Simulation summary

compound & space group & method & remark & photon energy hν at the 1 per micron onset of direct absorption [eV] & computed optical absorption onset relative to E$_g$ [eV] & photon energy hν at the 10 per micron onset of direct absorption [eV] & 589 nm absorption coefficient due to k-conserving transitions [per μm] & theoretical maximum power conversion efficiency of a 0.5 μm thick solar cell from direct absorption [%] \\
\hline
YGaCl4 & C2/c & r2SCAN+rVV10 shifted to the HSE06 gap & - & 4.58 & 0.21 & 4.64 & 0.00 & 0.0 \\
tetragonal CdCl$_2$Cs$_2$I$_2$ & I4/mmm, tetragonal & r2SCAN shifted to the HSE06 gap + SOC & - & 3.36 & 0.25 & 4.45 & 0.00 & 2.0 \\
Ca2NiWO6 & P21/c & r2SCAN+U shifted to the HSE06 gap & - & 4.47 & 0.19 & 4.61 & 0.00 & 0.0 \\
BaSm2NiO5 & Immm & r2SCAN+U shifted to the HSE06 gap & 4f levels left out & 4.49 & 0.92 & 5.04 & 0.00 & 0.0 \\
hexagonal BaO$_{13}$Si$_3$Y$_4$ & P6$_3$, hexagonal & r2SCAN shifted to the HSE06 gap & - & 6.71 & 0.47 & 7.19 & 0.00 & 0.0 \\
BeHBr & Cmc21 & r2SCAN+rVV10 shifted to the HSE06 gap & - & 6.22 & 0.19 & 6.86 & 0.00 & 0.0 \\
bischofite (MgCl$_2$·6H$_2$O) & - & r2SCAN+rVV10 shifted to the HSE06 gap & - & 6.56 & 0.09 & 7.46 & 0.00 & 0.0 \\
rhombohedral zinc hexafluorostannate & R$\bar{3}$, rhombohedral & r2SCAN shifted to the HSE06 gap & - & 7.01 & 0.65 & 7.75 & 0.00 & 0.0 \\
rhombohedral AuCl$_2$Tl & R$\bar{3}$m, rhombohedral & r2SCAN shifted to the HSE06 gap + SOC & - & 3.43 & 0.47 & 3.59 & 0.00 & 1.3 \\
Cs2Li2CdF6 & C2/m & r2SCAN shifted to the HSE06 gap & - & 7.85 & 0.59 & 8.35 & 0.00 & 0.0 \\
monoclinic ZnFeSiO$_4$·H$_2$O & Cc, monoclinic & r2SCAN+U shifted to the HSE06 gap & - & 4.13 & 1.16 & 5.74 & 0.00 & 0.2 \\
RbKPb2F6 & Amm2 & r2SCAN shifted to the HSE06 gap & - & 5.17 & 0.61 & 5.48 & 0.00 & 0.0 \\